Simulation summary

| Crystal | Space group | System | Theory | Remark | Result |
|---|---|---|---|---|---|
| barium tin oxide (BaSn2O3) | C2/c, no. 15 | (110) surface plane, thickness t = 15.0 Å | HSE | - | ionization potential 4.64 eV |
| SnTeS4 | C2/m | sheet, 2 layers | DFT-LDA | - | ionization potential 5.96 eV |
| Sc5RuPd4 intermetallic | P4/mmm, no. 123 | - | GGA-PBEsol | - | lowest optical phonon at the zone centre (negative if imaginary) 51.32 cm⁻¹ |
| Hf4PtAu7Al4 | Imm2 | close pair | r²SCAN | doubtful | interaction energy of the pair (negative for attraction) 0.146 eV |
| MoPt3Ni3 intermetallic | P63/m, no. 176 | (0001) surface plane, thickness t = 10.7 Å | vdW-DF2 | - | work function 5.57 eV |
| tin nickel fluoride (Sn2NiF6) | - | isolated sheet | r2SCAN+rVV10 | - | largest spin moment on one atom 1.751 μB |
| sulvanite-type copper vanadium selenide | - | Ni on the Cu site, substituted fraction x = 1/12 | r²SCAN | - | lattice constant a 5.575 Å; mean distance from the doped site to its 4 nearest neighbours 2.342 Å; change in volume per atom -0.508 % |
| AgF (silver fluoride) | P63/mmc, no. 194 | neutral Ag vacancy defect, 36 atoms/cell | r²SCAN | - | mean outward shift of the defect site's first shell of neighbours 0.116 Å; largest shift of a host atom 0.142 Å |
| C2SiZr | P3m1, no. 156 | Ta on the Zr site, substituted fraction x = 1/9 | HSE | - | computed widest gap near the Fermi level 1.298 eV; computed gap between filled and empty levels 0.000 eV |
| As2CuGa3Se2 | P-4m2, no. 115 | - | GGA-PBEsol | - | lattice constant a 3.975 Å; lattice constant c 11.19 Å |
| stannite CZTSe | - | Al on the Cu site, substituted fraction x = 1/8 | GGA-PBEsol | - | substitution energy -0.26 eV |
| TaNb2Mo3 intermetallic | Pmma, no. 51 | - | r²SCAN | - | lattice constant a 4.625 Å; lattice constant b 4.481 Å; lattice constant c 9.654 Å |